Computed values

At the r2SCAN level, the V_Al–S complex in AlNi₃ (Pm3̄m, no. 221) (S next to 12 Ni) (remark: run without spin, though r2SCAN would give the crystal moments) shows a ħω_min of the three S normal modes (frozen host) of 21 meV, an intermediate ħω of the three localized S modes in a rigid host lattice of 21 meV and a highest S vibrational frequency ħω in the rigid-lattice approximation of 23 meV.